Calculated properties

fcc argon, at 4 GPa by MS1 (remark: doubtful) => orientationally averaged effective hole mass (harmonic average) 1.647 m_0
TiRhPtZn (I-4m2) by OFR2 (remark: doubtful: it includes the strain energy of another functional's geometry) => enthalpy of formation -0.77 eV per atom
VPt2S6 (R-3), spins alternating (0001) planes by mBEEF => max. atomic spin moment ms 1.574 μ_B
HgSe2 (Fm-3m), with the lattice vectors of ZnSe2 by HSE06 => theoretical energy gap 0.00 eV
Ni5GaSi (P4/mmm) by SevenNet-l3i5 (machine-learned potential) (remark: without LO-TO splitting) => highest phonon wavenumber at q = 0 (without LO–TO splitting) 375 cm⁻¹
Ga2AlN2P (Imm2) by PBEsol (remark: without LO-TO splitting) => highest phonon wavenumber at q = 0 (without LO–TO splitting) 651 cm⁻¹
ScGaAl2O6 (P-3m1) by PBEsol => volume per atom 10.0 Å3/atom
TaNiCo2 (P4/mmm) by r2SCAN => DOS near EF (about ±0.2 eV) 0.294 states/eV per atom, mean carrier speed at the Fermi energy 3.513 10⁵ m/s, degree of spin polarisation around EF -85.47 %, max. atomic spin moment ms 0.617 μ_B